Simulation summary

Calculations on neutral antisite C on the Si sublattice (site 1 of 3) in TiSi$_5$C$_6$ (R3, No. 146) (periodic cell with 48 atoms) with DFT-HSE06 (remark: doubtful: the cell isn't fully relaxed) yield a calculated maximum bandgap in the neighbourhood of the Fermi energy of 2.708 eV and a calculated energy gap between occupied and unoccupied states of 2.708 eV.